First-principles data

According to r2SCAN, Au2 Bi1 Pd6 (C2/m) has an electrons per atom (filled shells, Pd 4d) of 9.4, a band centre from the Fermi level (filled shells, Pd 4d) of -2.38 eV, an electrons per atom (filled shells, Au 5d) of 9.7, a band centre from the Fermi level (filled shells, Au 5d) of -4.25 eV, an electrons per atom (filled shells, Bi 6s) of 1.8 and a band centre from the Fermi level (filled shells, Bi 6s) of -11.26 eV.
At the r2SCAN level, Mn5 Pt6 Sc1 (Cmmm) shows a states at Fermi level with spin-orbit coupling of 0.26 per eV per atom and a cohesive energy with spin-orbit coupling of 5.07 eV/atom.
At the r2SCAN level, Mg3Ag2Au4 (C2/c) shows an electrons per atom (filled shells, Ag 4d) of 9.9, a band centre from the Fermi level (filled shells, Ag 4d) of -5.17 eV, an electrons per atom (filled shells, Au 5d) of 9.8 and a band centre from the Fermi level (filled shells, Au 5d) of -4.85 eV.
At the r2SCAN level, Ca2Au6Al3 (R-3c) shows a states at the Fermi level of 0.36 per eV per atom.
According to r2SCAN, Dy3AlC (Pm-3m) has a mean Bader basin volume (Dy) of 18.9 Å³, a mean Bader basin volume (Al) of 41.4 Å³ and a mean Bader basin volume (C) of 17.5 Å³.
At the r2SCAN level, W5Mo4 (I4/mmm) shows a nearest neighbours (Mo–Mo) of 2.74 Å and a nearest neighbours (W–W) of 2.74 Å.
According to r2SCAN, Rb4PtO4 (C2/m) has an electron density of states mass of 16 m_e, an effective density of conduction states at 300 K of 1.5e+21 per cm³, a distance to the next conduction band of its spin of 0.16 eV, a hole mass of 19 m_e, a hole density of states mass of 13 m_e and an effective density of valence states at 300 K of 1.1e+21 per cm³.
According to r²SCAN+rVV10 shifted to the HSE06 gap, C₁₆H₁₇N₃O₂ (P1̄) has an onset of direct absorption at 1 per μm of 5.00 eV, a calculated onset above band gap of 0.11 eV, an onset of direct absorption at 10 per μm of 5.09 eV, a direct absorption at 589 nm of 0.00 per μm and an efficiency of an ideal solar cell 0.5 μm thick by direct absorption of 0.0 %.
At the r2SCAN level, Al1 Ca2 O6 Ta1 (P2₁/c) shows a volume of 11.1 Å³ per atom.
According to r²SCAN+rVV10, Br6 Hg1 K2 Zn2 (P1̄) has an electrons per atom (filled shells, K 3p) of 6.0, a band centre from the valence band top (filled shells, K 3p) of -12.82 eV, an electrons per atom (filled shells, Hg 5d) of 10, a band centre from the valence band top (filled shells, Hg 5d) of -4.38 eV, an electrons per atom (filled shells, Zn 3d) of 10 and a band centre from the valence band top (filled shells, Zn 3d) of -6.21 eV.
At the r2SCAN level, S1 Sc3 Te1 (P2₁/m) (remark: metallic, and in good metals electrons carry most of the heat) shows a bulk over shear modulus of 1.83, a longitudinal sound speed of 5.43 km/s, a transverse sound speed of 3.05 km/s, a mean sound speed of 3.39 km/s, a Debye temperature of 365 K and a minimum lattice thermal conductivity of 0.84 W/(m K).
At the r2SCAN level, CrRhAs2 (Pmc21) shows a magnetisation of 0.46 T and a spin polarisation at Fermi level of -1 %.